First-principles data

orthorhombic La4PdPtAl2 (Pmm2) was studied in PET-OMat-S (machine-learned potential), where its bulk modulus equals 55 GPa.
rhombohedral GdLiS2 (R-3m) (on the lattice of GdInS2) was studied in DFT-HSE06, where its max. atomic spin moment ms equals 6.866 Bohr magnetons.
Zr2TiCo3Cu6 (Fmmm) (-0.8% biaxial strain in the (001) plane) was studied in DFT-r2SCAN, where its maximum first-shell Ti–neighbour separation r_max equals 2.683 Å and its (001) out-of-plane strain equals 1.109 %.
tetragonal LaTa2Fe3 (P4/mmm) (spins alternating (110) planes) was studied in BEEF-vdW, where its total magnetic moment per atom equals 0.00 μ_B/atom.